Cu₂Ti₃O₈ (space group C2/m), Sb on the Ti site (site 1 of 2), 1 in every 6 substituted | DFT (PBEsol) (remark: not the ground state) | net spin magnetic moment per cell: 3 μB | maximum spin magnetic moment on a single atom: 0.495 μB
K₂RuO₂F₄ (space group C2/m), neutral vacancy on the K sublattice, cell size N_atoms = 36 | DFT (r2SCAN) | net spin magnetic moment per cell: 1 μB | maximum spin magnetic moment on a single atom: 0.182 μB
CsAgO (space group I4/mmm), neutral vacancy on the Ag sublattice, cell size N_atoms = 36 | DFT (r2SCAN) | net spin magnetic moment per cell: 1 μB | maximum spin magnetic moment on a single atom: 0.238 μB
Rb₂CuAuCl₂Br₄ (space group I4/mmm), S on the Br site, 1 in every 12 substituted | DFT (r2SCAN) | net spin magnetic moment per cell: 1 μB | maximum spin magnetic moment on a single atom: 0.448 μB
rhombohedral GeTe, Cr on the Ge site, doped with 12.5% chromium | MGGAC | net spin magnetic moment per cell: 3.999 μB | maximum spin magnetic moment on a single atom: 3.918 μB
AgFeZr₂F₁₁ (space group C2/m), Lu on the Zr site, 1 in every 4 substituted | mBEEF | net spin magnetic moment per cell: 9 μB | maximum spin magnetic moment on a single atom: 4.089 μB
MnCoGe (space group P63/mmc), Bi substituting for Co, 1 in 12 | DFT (PBEsol) (remark: doubtful) | net spin magnetic moment per cell: 38.23 μB
CsBC4N4 (space group I41/a), neutral Cs vacancy, 40-atom cell | TM | net spin magnetic moment per cell: 1 μB | maximum spin magnetic moment on a single atom: 0.046 μB